At the DFT-r2SCAN level, Mo$_{3}$Si in Pm$\bar{3}$n shows a mean Bader charge of Mo of 0.21 e and a mean Bader charge of Si of -0.62 e.